Simulation summary

We ran HSE06 hybrid DFT on Cd2S2TeZn in Cm, #8 and found that its volume is 26.3 Å³ per atom.
When BCl3 in P63/m (at 4 GPa) is calculated with rVV10, the lowest optical phonon at the zone centre (negative if imaginary) is 73.28 cm⁻¹.
We ran r2SCAN meta-GGA on GaIn3S3Se in Pm, #6 ((001) plane strained biaxially by -1%) (remark: without LO-TO splitting) and found that its highest zone-center phonon is 343 cm⁻¹.
When La2LiNbO6 in P21/c, #14 ((001) plane strained biaxially by -1%) is calculated with HSE06 hybrid DFT, the calculated smallest direct gap is 5.186 eV.
When Cl4CuLi3 in R3m, #160 is calculated with GGA-PBEsol, the elastic Debye temperature is 240.6 K.
When Cd5S2Se2Te in R3m, #160 is calculated with HSE06 hybrid DFT, the formation energy is -0.56 eV per atom.
We ran GGA-PBEsol on CsGaAsH in P3m1 and found that its formation energy is -0.38 eV per atom.
When Ga3AlO6 in R-3 is calculated with r2SCAN meta-GGA, the volume is 9.6 Å³ per atom.